According to ωB97X-D3(BJ), the encounter complex of SiCl(CH3)3 and SiHCl preceding the gas-phase insertion that yields CH3SiHClSiCl(CH3)CH3 (multiplicity = 1) has an entropy relative to the separated reactants at 298 K and 1 bar of -149.6 J/(mol K), a Cl···Si separation in the additional bonding contact between the reactants of 2.55 Å, a MBO of the extra Cl–Si bond between the two reactants of 0.39 and a sum of Hirshfeld charges on the atoms of the first reactant of 0.20 e.